Calculated properties

Task: estimate the transition-state theory on r²SCAN+rVV10 (no better than guessing on published processes) result for the initial uptake of (benzene)(1,3-cyclohexadiene)ruthenium after the inhibitor acetic acid (100 Pa; a full layer wherever it stays) on bare TiN(100) versus amorphous Si3N4 with 4.3 NH2 and 4.3 NH per nm² (precursor at 10 Pa) (remark: this method missed its lab check on sticking probabilities; first steps on ideal surfaces, not a film's selectivity; one patch of a glass that a learned potential made; the limits are for a further step that takes 1 s or no time; the slab has a lower form; this approach missed its lab check on selectivity; uptake on Si3N4 may be too low; uptake on TiN(100) is rough).
Answer: lower-bound log₁₀ uptake-rate ratio, TiN(100)/Si3N4, at 150 °C -31.5, lower-bound log₁₀ uptake-rate ratio, TiN(100)/Si3N4, at 250 °C -25.6, lower-bound log₁₀ uptake-rate ratio, TiN(100)/Si3N4, at 350 °C -21.5, log10 of the TiN(100)/Si3N4 uptake rate ratio, upper limit, at 150 °C -21.0, log10 of the TiN(100)/Si3N4 uptake rate ratio, upper limit, at 250 °C -14.2 and log10 of the TiN(100)/Si3N4 uptake rate ratio, upper limit, at 350 °C -9.9